DFT results

ωB97M-V//ωB97X-D3(BJ) predicts that gaseous CoCl2(PMe3)⁻ (anion of: dichloro(trimethylphosphine)cobalt) has a ground-state 2S + 1 value of 3.
ωB97M-V//ωB97X-D3(BJ) predicts that gaseous IrOBr2⁻ (anion of: dibromooxoiridium) has a ground-state 2S + 1 value of 3.
ωB97M-V//ωB97X-D3(BJ) gives gaseous RuF2 (name: ruthenium difluoride) a ground-state 2S + 1 value of 5.
ωB97M-V//ωB97X-D3(BJ) predicts that gaseous As(tBu)⁻ (anion of: (tert-butyl)arsenic) has a ground-state 2S + 1 value of 2.
ωB97M-V//ωB97X-D3(BJ) predicts that gaseous PO (name: phosphorus monoxide) has a ground-state 2S + 1 value of 2.
ωB97M-V//ωB97X-D3(BJ) gives gaseous ZrCpH⁺ (cation of: (cyclopentadienyl)hydridozirconium) a ground-state 2S + 1 value of 2.
ωB97M-V//PBE0-D3(BJ) gives gaseous Ir(EtCp)(cod) (cod: 1,5-cyclooctadiene) a spin multiplicity of the lowest-energy spin state of 1.
ωB97M-V//ωB97X-D3(BJ) predicts that gaseous HfO (name: hafnium monoxide) has a ground-state 2S + 1 value of 1.
ωB97M-V//ωB97X-D3(BJ) gives gaseous CoCl2(OH2)⁺ (cation of: aquadichlorocobalt) a ground-state 2S + 1 value of 5.
ωB97M-V//ωB97X-D3(BJ) predicts that gaseous Mo(O)Me⁻ (anion of: methyloxomolybdenum) (remark: a ground state's spin is unsure) has a ground-state 2S + 1 value of 3.
ωB97M-V//ωB97X-D3(BJ) predicts that gaseous Ga(CH3CH)(C2H5)2 has a 2S + 1 of the lowest-energy spin state of 2.
ωB97M-V//ωB97X-D3(BJ) gives gaseous Rh(dmae)2⁻ (anion of: bis(2-dimethylaminoethoxo)rhodium) a ground-state 2S + 1 value of 1.